Computed values

BaCo (space group R-3m) / r2SCAN+rVV10 / net moment: 0.77 μB per atom
Mo2IrB2 (space group Pnnm) / r2SCAN / density: 12.04 g/cm³ / energy above competing phases: 43 meV/atom / cohesive energy: 6.56 eV/atom / states at Fermi level: 0.47 per eV per atom
C8Ga24N24Si7Sn (space group Cm, No. 8), element: N / r2SCAN, initial state alone / mean initial-state estimate of the N 1s binding energy: 395.06 eV / range of the initial-state estimates of N 1s over the sites: 0.27 eV
CdGeIn2N4 (space group Pmn21, No. 31) / r2SCAN / bulk modulus: 150 GPa